First-principles data

## Tb2SiCl2 (P-3m1), S on Cl's site
r²SCAN+rVV10 with HSE06 band edges results
remark: 4f levels left out
acceptor ionization energy (0/1-): 0.03 eV
charge-state transition level (0/1-) under the CBM: 0.16 eV

## Ca4P6O19 (P-1), Ca vacancy, site 2i at 0.19 0.01 0.63
r²SCAN with HSE06 band edges results
remark: further charges may be stable
charge-state transition level (1-/2-) referenced to the VBM: 2.54 eV
charge-state transition level (1-/2-) under the CBM: 4.90 eV